Computed values

La6Co2N in C2/m | BEEF-vdW | DOS near EF (about ±0.2 eV): 1.001 states/eV per atom
Sc4ZrAg3 in #123, substitutional gold on the silver site (AuAg) (14-fold site), 1 out of 12 | DFT-HSE06 | DOS near EF (about ±0.4 eV): 0.753 states/eV per atom
tetragonal dizinc titanate, substitutional arsenic on the zinc site (AsZn) (6-fold site), 1 out of 8 | r²SCANh | calculated largest Eg near the Fermi energy: 1.188 eV | calculated highest occupied to lowest unoccupied eigenvalue gap: 1.181 eV | net magnetic moment of the simulation cell (spin only): 1 μ_B | largest single-site spin moment (m_max): 0.590 μ_B [expt.: undoped Zn2TiO4 (cubic inverse spinel, Fd-3m): optical gap = 3.56 eV (direct Tauc plot, phase assigned within multiphase powder, diffuse reflectance Tauc plot)]
ScBiSe3 in #160, substitutional titanium on the scandium site (TiSc), dopant: Ti, 25% | r²SCAN+D3(BJ) | net magnetic moment of the simulation cell (spin only): 1 μ_B | largest single-site spin moment (m_max): 0.863 μ_B